Simulation summary

A Si substitutional on Ga (Si_Ga) in gallium mononitride (GaN) (C3v-symmetric defect, net charge +1) was studied in RPBE at r2SCAN's lattice, where its interatomic distance d_Si–N from the defect Si, averaged over 4 adjacent N atoms equals 1.782 Å.